{"compound": "orthorhombic CaO₃", "space_group": "Aea2", "method": "MACE-MPA-0 (machine-learned potential)", "volume [Å³/atom]": 12.5}
{"compound": "orthorhombic NbTaMo₂C₄", "space_group": "Pmmm", "method": "DFT (PBEsol)", "bulk modulus [GPa]": 342}
{"compound": "tetragonal ordered Hf₀.₅Zr₀.₅C", "space_group": "P4/mmm", "method": "DFT (PBEsol)", "volume [Å³/atom]": 12.5}
{"compound": "rhombohedral ordered GaAs₀.₂Sb₀.₈", "space_group": "R3m", "method": "r2SCAN meta-GGA", "volume [Å³/atom]": 27.6}
{"compound": "W2CuAl", "space_group": "Pmmm", "method": "r2SCAN meta-GGA", "density [g/cm³]": 13.07, "mean distance to the nearest neighbour [Å]": 2.609, "lattice constant a [Å]": 2.659, "lattice constant b [Å]": 4.178, "lattice constant c [Å]": 5.241, "mean distance from the W site to its 12 nearest neighbours [Å]": 2.748}
{"compound": "HfTiSe2Te2", "space_group": "P3m1", "system": "-2% biaxial strain in the (0001) plane", "method": "optB88-vdW", "volume [Å³/atom]": 26.5}
{"compound": "orthorhombic Pt₂Nb", "space_group": "Immm", "method": "optB88-vdW", "energy of formation [eV/atom]": -0.71}
{"compound": "trigonal PtSnZrS₆", "space_group": "P3m1", "method": "HSE06+D3(BJ)", "mean electron mass [m_e]": 0.56}
{"compound": "cubic Cu₃SbS₄", "space_group": "P4̄3m", "system": "uniaxially strained by +2.4% along [111]", "observed": "unstrained Cu3SbS4 (famatinite, I-42m): density 4.687 g/cm³ (299 K, X-ray density)", "method": "r2SCAN meta-GGA", "lattice constant a [Å]": 5.392, "density [g/cm³]": 4.670, "mean distance to the nearest neighbour [Å]": 2.311, "shortest distance from Cu to its first shell of neighbours [Å]": 2.285, "longest distance from Cu to its first shell of neighbours [Å]": 2.299, "mean transverse strain [%]": -0.685}
{"compound": "trigonal Zn₆HgCdTe₈", "space_group": "P3m1", "method": "r2SCAN meta-GGA", "mean electron mass [m_e]": 0.09}
{"compound": "Mg4TeSe3", "space_group": "Pm-3m", "system": "-2% biaxial strain in the (111) plane", "method": "PBEsol+D3(BJ)-ATM", "remark": "without LO-TO splitting", "top optical phonon [cm-1]": 310}
{"compound": "tetragonal CrLu₂O₆", "space_group": "I4̄2m", "method": "r2SCAN meta-GGA", "lattice constant a [Å]": 3.983, "lattice constant c [Å]": 14.54, "density [g/cm³]": 7.170, "mean distance to the nearest neighbour [Å]": 1.897, "shortest distance from Lu to its first shell of neighbours [Å]": 2.223, "longest distance from Lu to its first shell of neighbours [Å]": 2.245}